Calculated properties

## Ir(111) (clean surface), Ga atom (in C2H6Ga; bonded to 2 C, and to 3 Ir of the surface) of the adsorbed product of the step GaMe3 → GaMe2* + Me*, adsorption density 0.98 nm⁻²
r2SCAN ΔSCF on r2SCAN+rVV10 geometries results
remark: not checked against measurements; the product may have lower forms
core-level Ga 2p3/2 binding-energy shift (relative to Ga bonded to 3 C in gaseous GaMe3, after adding the adsorbate-free surface's work function): -1.70 eV
initial-state part of the Ga 2p3/2 shift (relative to Ga bonded to 3 C in gaseous GaMe3, after adding the adsorbate-free surface's work function): 1.38 eV
final-state (screening) part of the Ga 2p3/2 shift (relative to Ga bonded to 3 C in gaseous GaMe3, after adding the adsorbate-free surface's work function): -3.08 eV

## the reaction MoF5* + H* → MoF4* + HF* on Si-terminated Mo3Si(110)
harmonic transition-state theory on optB88-vdW//rev-vdW-DF2 results
remark: the same calculation in rev-vdW-DF2 missed its lab check on barriers; a bond is so stretched that an adsorbate may be little more than its pieces; a lower path, on which other bonds change too, may exist; a lower minimum than the products' lies just after the saddle
log10(k_rev/s⁻¹) at 300 °C, per site at unit coverages: 4.3

## gaseous AlMe(OEt), name: ethoxo(methyl)aluminium
ωB97M-V without VV10//ωB97X-D3(BJ) results
net dipole moment: 0.57 D

## otherwise clean 2×1-reconstructed Si(001) under an in-plane strain of −1.5%, reaction SiH2* → SiH* + H* (decomposition of an adsorbed fragment; the group's H moves to a surface Si atom that is bonded to its site) bridging neighbouring atoms of two dimers in one row (Si and Si), cell cross-section 2.29 nm² parallel to the surface
r2SCAN+rVV10 results
remark: this method missed its lab check on barriers; a spin crossing wasn't calculated; a state with two lone dangling bonds may have a lower, spin-polarized form; its electronic state is in doubt
backward reaction barrier: 0.96 eV

## α-cristobalite SiO2(101) with 4.9 single silanols per nm², Al atom (in C9H23Al2O2; bonded to 2 O and 2 C) of the adsorbed product of the step O-SiMe3* + [AlMe2(OiPr)]2 → O-Al2Me3(OiPr)2* + SiMe4 (earlier: SiMe3(NMe2) binds at O-H and loses NMe2 as HNMe2), coverage 0.61 per nm²
HSE06 ΔSCF on r2SCAN+rVV10 geometries results
remark: not checked against measurements; the product may have lower forms
core-level Al 2p3/2 binding-energy shift (relative to Al bonded to 2 O and 2 C in gaseous [AlMe2(OiPr)]2): 0.22 eV

## gas-phase reaction MoBr4 → MoBr3 + Br
a collision-limit estimate on ωB97M-V//PBE0-D3(BJ) with Lindemann falloff results
remark: not checked against measurements
log10 of the upper-bound first-order rate constant (s⁻¹) at 300 °C under 100 Pa of N2: -7.7

## reaction Ni(PF3)4(g) + Al(C2H5)3(g) → NiAl(s) + 4 PF3(g) + 3 C2H4(g) + 3/2 H2(g)
ωB97M-V with measured sublimation enthalpies and rev-vdW-DF2's formation energy of the solid results
remark: this method missed its lab check
heat of reaction at 298 K (ΔH): 2.24 eV

## substitutional Cl on the Al site at the RuAl(110)/Ti(0001) coincidence interface, 1 solute per 1.26 nm², 10:18 surface unit cell match, twist angle 5.3°, Ti strain -2.2% and -4.2%
PBEsol results
remark: the same calculation in r2SCAN missed its lab check; an idealized interface, with no sites tried inside the Ti; the conductor would break within itself first
change in Griffith work of interfacial separation per solute atom (Rice-Wang, negative if embrittling), solute on the RuAl fracture surface: -1.87 eV

## clean (-111) surface of monoclinic HfO2, one impact of a neutral 5 eV Cl atom, incident along the normal, aimed at a point 0.1 Å from the highest Hf atom, on a line that passes 1.69 Å from O at the top and 0.10 Å from Hf 0.9 Å below the top, slab at 0 K, at the moment of the greatest force on the projectile
r2SCAN results
remark: not checked against measurements; one trajectory, not a mean
potential energy referenced to the undisturbed surface and a distant projectile: 3.99 eV

## amorphous In-Ga-Zn-O (In:Ga:Zn = 4:2:3), O atom (bonded to 2 In, 1 Ga and 1 Zn; 3.98 Å from the defect) at interstitial H (charge -1; as H on metal; nearest metals In at 1.9 Å, In at 2.1 Å, In at 3.0 Å, Zn at 3.3 Å and Ga at 3.6 Å)
HSE06 on r2SCAN geometries results
remark: such values missed their lab check; a learned potential made the glass; usually not the lowest form at this charge
¹⁷O QCC (C_Q): -2.70 MHz

## L12 HfIr3, geometry optimized at the r²SCAN level
LAK results
ρ₀ × λ, isotropic constant electron mean free path: 8.87 ×10⁻¹⁶ Ω m²

## amorphous Si3N4 film surface with NH2 and NH site densities of 4.3 and 4.3 nm⁻², respectively, Mo(CO)6 adsorbed on a full inhibitor layer of CF3COOH (bound by CF3COOH + NH2* → C2O2F3* + NH3; 3.4 per nm²), less one molecule per cell,, supercell area 1.16 nm², p_gas = 10 Pa
transition-state theory on ωB97M-V//r2SCAN+rVV10 results
remark: not checked against measurements; one patch of a glass that a learned potential made; the slab has a lower form; with estimated vibrations
log10 of the equilibrium fractional coverage by the intact molecule at 250 °C, ignoring reactions: -6.4

## the reaction Ti(N(CH3)2)CpN* + H* → TiCpN* + HN(CH3)2* on N/Ti-terminated TiN(100)
RPBE//rev-vdW-DF2 results
remark: this method puts whole depositions too far uphill
Δ_rE for separately adsorbed species: 0.33 eV

## a-Ga-Zn-O (cation ratio Ga:Zn = 5:1), Ga atom (bonded to 5 O at 1.82 to 2.17 Å), pristine structure from quench run 1
LAK on r2SCAN geometries results
remark: such values missed their lab check; a learned potential made the glass
⁷¹Ga quadrupolar coupling constant C_Q: -17.6 MHz

## rutile SnO2 in P42/mnm, interstitial C, in the growth that favours it most, with chemical potentials relative to the elements of 0 eV for C
r2SCAN with HSE06 band edges results
remark: a lower state may be missing; not checked against measurements
defect formation energy ΔH_D,q (q = +2, E_F = E_V): -0.26 eV

## 4-atom Zn cluster on the Ru(0001) surface, lowest in energy among the flat-lying isomers
r2SCAN+rVV10 results
shortest Zn-Zn distance in the cluster: 2.62 angstrom
d_min to surface Ru: 2.46 angstrom
Bader charge transfer from the cluster to the support (positive when the cluster loses electrons): 0.63 e
m_s of the cluster (Hirshfeld, net): 0.0 μ_B
adhesion energy relative to the free cluster frozen in its supported geometry (positive = bound): 7.90 eV

## homonuclear pair of neutral thallium atoms in isolation, lowest electronic state found, head-on collision, vs. center-of-mass energy
scalar-relativistic MP2 results
remark: not checked against measurements; lacks spin-orbit coupling, which matters here
r_min at 1 eV: 2.205 angstrom
r_min at 3 eV: 2.069 angstrom
r_min at 10 eV: 1.851 angstrom
r_min at 30 eV: 1.612 angstrom
r_min at 100 eV: 1.336 angstrom

## tetragonal TaP in I41md, free-standing [100] nanowire (d = 1.2 nm), longitudinal transport at 300 K, one 24-atom Ta12P12 unit per period
RPBE on rescaled r2SCAN geometries results
remark: not checked against measurements; functionals differ widely on its moments; another spin state competes; the k-mesh may miscount a channel
ballistic electrical conductance for a chemical potential shift of -0.2 eV: 4.72 G₀
ballistic electrical conductance for a chemical potential shift of -0.1 eV: 5.51 G₀
ballistic electrical conductance for a chemical potential shift of +0.1 eV: 5.36 G₀
ballistic electrical conductance for a chemical potential shift of +0.2 eV: 5.36 G₀

## InAs in F-43m, B on In's site at the intrinsic stacking fault on (111), charge 0
r2SCAN (VASP) results
relaxation volume far from the fault: -39.1 Å^3

## the 180° domain wall on (31-40) in wurtzite BN, an IDB* with a kink every 3½ cells, whose step moves those kinks, at -4% biaxial strain across the polar axis
PBEsol results
remark: not checked against measurements; the path didn't fully converge
domain-wall motion barrier per unit wall area: 512.3 mJ/m²

## Ar + Ta system (two neutral atoms in free space), lowest electronic state found, head-on collision, vs. center-of-mass energy
scalar-relativistic r2SCAN results
remark: not checked against measurements; lacks spin-orbit coupling, which matters here
r_min at 1 eV: 2.236 angstrom
r_min at 3 eV: 1.962 angstrom
r_min at 10 eV: 1.667 angstrom
r_min at 30 eV: 1.386 angstrom
r_min at 100 eV: 1.083 angstrom

## a free-standing (101) film of 4 cation layers cut from polar orthorhombic (Pca21) Hf0.5Zr0.5O2, polar axis c, Hf and Zr in alternate planes, bare
r2SCAN+rVV10 results
remark: not checked against measurements
relative energy of the parent bulk polymorph, referenced to bulk monoclinic P21/c: 38.7 meV per cation
E_vac(P+ face) − E_vac(P− face): -0.95 eV

## a-Ga-Zn-O (cation ratio Ga:Zn = 1:5), O atom (neighbours Ga at 1.87 Å (which has 4 O), Zn at 1.93 Å (3 O), Zn at 2.00 Å (3 O), Zn at 2.11 Å (4 O); 2.87 Å from the defect) at an O vacancy (charge +1; the missing O was bonded to 4 Zn; nearest metals Zn at 1.8 Å, Zn at 2.1 Å, Zn at 2.3 Å, Zn at 2.5 Å and Zn at 3.4 Å)
HSE06 on r2SCAN geometries results
remark: not checked against measurements; a learned potential made the glass; this form is never the stable one in HSE06
¹⁷O isotropic hyperfine coupling constant: -81.0 MHz
smallest-magnitude principal value of the ¹⁷O hyperfine tensor: -70.0 MHz
principal ¹⁷O hyperfine coupling constant of intermediate magnitude: -70.0 MHz
principal value of A(¹⁷O) with the largest magnitude: -101 MHz

## zinc-blende GaAs in F-43m, interstitial As, charge 0, spin 1/2, about Cs symmetry, nucleus: As with 4 Ga at 2.43 to 2.48 Å, 4.63 Å from the atom with the most spin, mean of 2 alike
HSE06 results
remark: the sign means little, as η is near 1
⁷⁵As NQCC: 8.21 MHz
quadrupolar asymmetry parameter η_Q: 0.94

## (0001)-oriented WZ AlN between two shorted SrNbO3(001) electrodes terminated by SrO planes, 8-cation-plane slab, perovskite SrNbO3 (cubic phase) strained in plane to fit the ferroelectric, abrupt interfaces, no domain walls
RPBE on r2SCAN+rVV10 geometries results
remark: the same calculation in HSE06 missed its lab check; the electrode is strained by up to 5.7%; an electrode reconstructed; sensitive to spin
n-type Schottky barrier with polarisation pointing away from the interface: 3.40 eV
electron injection barrier at the electrode to which the polarization points: 0.52 eV
Φ_p (P pointing away from the interface): 0.83 eV
hole Schottky barrier height with polarization pointing toward the interface: 3.71 eV

## amorphous In-Ga-Zn oxide (In:Ga:Zn = 5:1:6), O atom (bonded to 1 Ga and 3 Zn; to 1 Ga and 2 Zn without the defect; 3.70 Å from the defect) at an O vacancy (charge +2; the missing O was bonded to 1 In and 3 Zn; nearest metals Zn at 1.8 Å, Zn at 2.4 Å, Zn at 2.5 Å, Zn at 2.9 Å and In at 3.2 Å)
HSE06 on r2SCAN geometries results
remark: such values missed their lab check; a learned potential made the glass
¹⁷O QCC (C_Q): -3.86 MHz

## hafnium adatom on the aluminum-terminated (001) face of D022-type Al3Hf, surface atoms displaced to the lowest-energy structure found in the as-cut cell
r2SCAN results
remark: this method missed its lab check on pure metals' adatoms; its lowest form is Hf on Al's site plus Al adatom; uses lower magnetic states in which it wasn't relaxed
E_m: 2.46 eV
Arrhenius activation energy for diffusion (formation + migration), stoichiometric material at 300 °C: 3.19 eV
saddle-point energy relative to the unreconstructed defect: 1.10 eV

## Y2Si2O7 glass, reaction Si-O + H2O → Si-OH + H-O of one molecule with one Si-O bond, site-averaged over 3 representative bonds
rev-vdW-DF2 on r2SCAN+rVV10 geometries results
remark: the same calculation in r2SCAN+rVV10 missed its lab check on reaction energies; a learned potential made the glass; the search is unsure in glasses with a metal; many such bonds gave no path; at some sites the attacked bond doesn't fully break
product-state energy with the free molecule plus empty glass as the zero of energy (negative = more stable): 0.79 eV

## w-AlN, interstitial boron
DD-RSH-CAM results
remark: a lower state may be missing; this method missed its lab check
q_max (stable charge states): 3 e
lowest stable charge state: -3 e

## amorphous In-Ga-Zn oxide (In:Ga:Zn = 3:1:2), Zn atom (bonded to 4 O; 3.54 Å from the defect) at an O vacancy holding one H (charge +1; as H on metal; the missing O was bonded to 1 In, 1 Ga and 2 Zn; nearest metals Zn at 2.0 Å, Zn at 2.0 Å, In at 2.5 Å, Ga at 2.9 Å and Ga at 3.2 Å)
HSE06 on r2SCAN geometries results
remark: such values missed their lab check; a learned potential made the glass
nuclear quadrupole coupling constant C_Q of ⁶⁷Zn: -15.0 MHz

## one Rh atom on free-standing monolayer GaS with one S vacancy in the upper face, at its deepest site
r2SCAN+rVV10 results
vertical displacement from the sheet midplane, upward positive: 0.12 angstrom
Bader charge of Rh: -0.80 e
μ_Rh (Hirshfeld): 0.30 μ_B
net spin magnetization: 1 μ_B
shortest Rh-Ga distance: 2.37 angstrom
shortest Rh-S distance: 2.52 angstrom

## Ni replacing Si at the coincidence interface between Si-terminated NiSi2(111) and Si-terminated 3C-SiC(111), 1 antisite/1.13 nm², 9:13 surface-cell match, twist angle 13.9°, strain in SiC of 2.9% and 2.9%
PBEsol results
remark: not checked against measurements; an idealized interface, with no sites tried inside the SiC
lowest segregation energy, referenced to a substitutional site in bulk NiSi2 (negative values favour segregation): 0.30 eV